First-principles data

Formula  Space group  Case  Functional  Remark  Minimum stable charge q_min [e]
YAG (Y3Al5O12)  Ia-3d  Nb_Y  r²SCAN with HSE06 band edges  the carriers may be the host's own; a charge may not be stable  -1
orthorhombic PbZrO3  -  Fe_Pb, Wyckoff site 4g, coordinated by 4 O atoms, average bond length 2.50 Å  HSE06  a charge may not be stable; this method missed its lab check  -3
ferroelectric orthorhombic HfO2  -  Co_Hf  HSE06  a further charge may be stable; this method missed its lab check  -3
bixbyite La2O3  -  Pd_i  HSE06  a further charge may be stable; a lower state may be missing; a charge may not be stable; this method missed its lab check  -3